First-principles data

Compound, Symmetry, Case, Method, Remark, Result
In₂Pt, "I4/mcm, #140", -, AM05, -, N(E) within ~0.2 eV of EF 0.388 states/eV per atom
ordered In₀.₂₅Al₀.₇₅As₀.₅Sb₀.₅, "R3m, #160", -, MACE-MPA-0+D3(BJ) (machine-learned potential), -, "elastic stiffness c44 21.77 GPa; νH 0.324; empirically predicted hardness HV 3.769 GPa; isotropic aggregate VP 4.610 km s⁻¹; speed of sound (shear waves, polycrystal) 2.354 km s⁻¹; Debye temperature from elastic constants 261.3 K"
BiCaLi, "Pnma, #62", "(100) surface plane, 7.7 Å thin film", HSE, -, theoretical Eg (direct) 0.959 eV
CGaMo₂ MAX phase, -, "(101̄0) surface plane, 7.9 Å thin film", HSE, doubtful: it includes the strain energy of another functional's geometry, surface energy per unit area 2.8 J/m²